Simulation summary

| crystal | symmetry | case | method | remark | result |
|---|---|---|---|---|---|
| wurtzite ZnO | P63mc | Ga on Zn's site next to a vacancy of Zn, net spin 2 μB at charge +1 and 1 μB at charge 0 | HISS | such values missed their lab check | spectral width of the emission at T = 0 K (e⁻ capture, initial q = +1) 0.48 eV |
| AlAs (aluminum arsenide) | - | missing Al atom (V$_{\mathrm{Al}}$), total spin moment of 2 μB in the -1 charge state and 1 μB in the -2 charge state | HISS | the spin is unsure; such values missed their lab check | spectral width of the emission at T = 0 K (e⁻ capture, initial q = -1) 0.18 eV; full width at half maximum of the emission band at 0 K for hole capture at charge -2 0.16 eV |
| monoclinic hafnia | - | complex of a missing O atom and Sc replacing Hf (V$_{\mathrm{O}}$–Sc$_{\mathrm{Hf}}$), oxygen site having 4 hafnium neighbours, mean distance 2.20 Å, excess of spin-up over spin-down worth 1 μB at charge 0 and 0 μB at charge -1, charge 0 relaxed to a metastable form | HISS | the host also self-traps holes; such values missed their lab check | full width at half maximum of the emission band at 0 K for hole capture at charge -1 0.50 eV |
| 2H-molybdenum disulphide | - | Ti replacing Mo (Ti$_{\mathrm{Mo}}$), total spin moment of 0 μB in the 0 charge state and 1 μB in the -1 charge state | DD-r2SCAN | such values missed their lab check | spectral width of the emission at T = 0 K (e⁻ capture, initial q = 0) 0.04 eV; full width at half maximum of the emission band at 0 K for hole capture at charge -1 0.03 eV |